DFT results

Al2La (space group Fd-3m) (0.2 at.% excess La) was studied in PBEsol + dilute-defect thermodynamics (remark: the same calculation in r2SCAN missed its lab check on diffusion in compounds), where its effective activation energy at 300 °C of diffusion by the Al vacancy, formation plus migration equals 1.69 eV, its effective activation energy at 300 °C of diffusion by the La vacancy, formation plus migration equals 3.48 eV, its effective activation energy at 300 °C of diffusion by the Al antisite-vacancy pair, formation plus migration equals 7.50 eV, its effective activation energy at 300 °C of diffusion by the La antisite-vacancy pair, formation plus migration equals 1.68 eV, its effective activation energy at 300 °C of diffusion by the divacancy, formation plus migration equals 4.23 eV and its effective activation energy at 300 °C of diffusion by the Al interstitial, formation plus migration equals 4.07 eV.